## K3 Li3 P2 in R-3m, No. 166
PBEsol+D3(BJ) results
volume: 24.2 Å³ per atom

## LiNbOsSi in F-43m
mBEEF results
volume: 13.4 Å³ per atom